crystal & system & functional & remark & harmonic wavenumber [cm-1] \\
\hline
low quartz (silicon(IV) oxide) & carbon incorporated on the oxygen sublattice adjacent to boron incorporated on the silicon sublattice, charge 0, C1 symmetry, local vibrational mode: the highest of 3, mainly a stretch of O-B & RPBE at r2SCAN's lattice & its lab check passed, but had no case like this & 1335 \\
otherwise H-covered Si(110) & band of the Si-Cl stretch of Cl bonded to Si (one mode per cell) at the reacting site before the step SiH2Cl* → SiH* + HCl(g) (at two bonded surface atoms (Si-SiH2Cl and Si-H)), 1.3 nm² cell & DFT (PBEsol) & - & 521 \\